{"compound": "HfNi2Si2", "space_group": "I4/mmm", "system": "Au substituting for Ni, 1 in 10", "method": "DFT (PBEsol)", "a-axis length [Å]": 3.735, "unit-cell parameter c [Å]": 9.716, "⟨dNN⟩ (dopant site, 4-fold coordination) [Å]": 2.400, "relative change in mean atomic volume [%]": 2.522}
{"compound": "TiBr4", "space_group": "C2/c", "method": "PBE+D3(BJ)", "a-axis length [Å]": 12.26, "b lattice parameter [Å]": 7.527, "unit-cell parameter c [Å]": 6.297, "β angle of the conventional unit cell [degrees]": 90.55}
{"compound": "Zn₂HfGe", "space_group": "P4/mmm, No. 123", "method": "DFT (PBEsol)", "a-axis length [Å]": 3.907, "unit-cell parameter c [Å]": 4.140}
{"compound": "CSi₇", "space_group": "P4̄m2, No. 115", "method": "DFT (r2SCAN)", "a-axis length [Å]": 3.650, "unit-cell parameter c [Å]": 10.43}
{"compound": "calcite-type scandium borate", "system": "Ni atom occupying a B lattice site (Ni_{B}), 1 of 8 replaced", "method": "DFT (PBEsol)", "a-axis length [Å]": 4.816, "unit-cell parameter c [Å]": 15.22, "⟨dNN⟩ (dopant site, 3-fold coordination) [Å]": 1.738, "relative change in mean atomic volume [%]": 2.184}
{"compound": "VNbTa₂C₂", "space_group": "P3m1, No. 156", "system": "Ti atom occupying a vanadium lattice site (Ti_{V}) (site 1 of 2), x_Ti = 16.7%", "method": "DFT (PBE)", "a-axis length [Å]": 3.083, "unit-cell parameter c [Å]": 19.49, "⟨dNN⟩ (dopant site, 3-fold coordination) [Å]": 2.145, "relative change in mean atomic volume [%]": 0.537}
{"compound": "InSe", "system": "Sn substituting for In in a sheet, 1 in 24", "method": "DFT (r2SCAN)", "a-axis length [Å]": 4.050, "thickness between the outermost atoms [Å]": 5.404, "⟨dNN⟩ (dopant site, 4-fold coordination) [Å]": 2.776, "change in the in-plane area per atom [%]": 0.704}
{"compound": "alpha-quartz germanium dioxide", "space_group": "P3₁21, No. 152", "system": "B atom occupying a Ge lattice site (B_{Ge}), 1 of 9 replaced", "method": "DFT (PBEsol)", "a-axis length [Å]": 4.899, "unit-cell parameter c [Å]": 5.570, "⟨dNN⟩ (dopant site, 4-fold coordination) [Å]": 1.474, "relative change in mean atomic volume [%]": -4.782}